According to DFT (r2SCAN), an In atom (neighbours O at 1.99, 2.05, 2.10 and 2.14 Å; nearest metal In at 3.16 Å; 4.4 Å from the defect) at an O vacancy (charge +1; the missing O was bonded to 2 In and 2 Zn; nearest metals In at 2.2 Å, Zn at 2.4 Å, In at 2.5 Å, Zn at 2.6 Å and Ga at 3.7 Å) in reduced-density amorphous InGaZnO4 (ρ = 5.24 g cm⁻³) (remark: a learned potential made the glass; this form is never the stable one in HSE06) has a net s spin on the atom (in its PAW sphere) of 0.003 electrons, a net p spin on the atom (in its PAW sphere) of 0.002 electrons and a net d spin on the atom (in its PAW sphere) of 0.001 electrons.